Q: What does PBE give for Y₂Sc₂InN₅ (I4mm, no. 107) (+2% biaxial strain in the (001) plane, other dimensions held)?
A: The strain-induced change in total energy is 12.32 meV per atom and the ⟨σ∥⟩ (tension positive) is 6.883 GPa.

Task: estimate the PBEsol result for PbCo2ZrO6 (P4/mmm) (remark: doubtful).
Answer: spin polarization ratio near the Fermi energy -25.64 % and maximum site-projected spin moment 0.193 Bohr magnetons

Q: What does PBE give for Ag2MnSn (Fm-3m) (on the lattice of Ni2MnSn)?
A: The density of states N(E) averaged over approximately EF ± 0.2 eV is 0.403 states/eV per atom, the Fermi-surface average of vF is 6.149 10⁵ m/s, the spin polarization ratio near the Fermi energy is -36.16 % and the maximum site-projected spin moment is 3.417 Bohr magnetons.

Q: What does PET-OMat-S (machine-learned potential) give for Ca2FeTaO6 (I4/m) (remark: not the ground state; without LO-TO splitting)?
A: The highest optical phonon frequency at Γ is 825 cm⁻¹.

Q: What does r2SCAN give for ordered In₀.₅Al₀.₅As₀.₅Sb₀.₅ (P4̄m2, no. 115) (remark: without LO-TO splitting)?
A: The highest optical phonon frequency at Γ is 340 cm⁻¹.

Q: What does HSE06@PBE give for ordered MgSn₀.₅Si₀.₅N₂ (C2, no. 5) (at 8 GPa)?
A: The calculated energy gap is 3.74 eV.

Task: estimate the MACE-MPA-0 (machine-learned potential) result for WMo₂N₃ (P3̄m1, no. 164).
Answer: volume per atom 10.0 Å^3/atom

Task: estimate the optB88-vdW result for ordered WSe₀.₅Te₁.₅ (P6̄m2, no. 187) (P3m1 order with 15% unlike pairs) (remark: doubtful: it includes the strain energy of another functional's geometry).
Answer: formation energy from the elements -0.06 eV per atom

Task: estimate the r2SCAN result for Ca₂TaTiO₆ (Fm3̄m, no. 225) (remark: doubtful: it includes the strain energy of another functional's geometry).
Answer: formation energy from the elements -3.28 eV per atom

Q: What does r2SCAN give for Li₅F₃Cl₂ (R3̄m, no. 166) (at 3 GPa)?
A: The cell length a is 3.146 Å, the lattice parameter c is 37.47 Å, the mass per unit volume is 2.522 g/cm³, the average nearest-neighbor distance is 2.158 Å, the shortest Cl–neighbor distance in the first coordination shell is 2.372 Å and the maximum first-shell Cl–neighbour separation r_max is 2.372 Å.

Task: estimate the PET-OMAD-S (machine-learned potential) result for Hg₄PbSiP₄ (Amm2, no. 38).
Answer: lowest ω_opt(Γ) (< 0 if imaginary) -38.45 cm⁻¹

Task: estimate the PBE result for Ba2TiRuO6 (C2/m).
Answer: density of states N(E) averaged over approximately EF ± 0.2 eV 0.284 states/eV per atom, spin polarization ratio near the Fermi energy -35.42 % and maximum site-projected spin moment 1.314 Bohr magnetons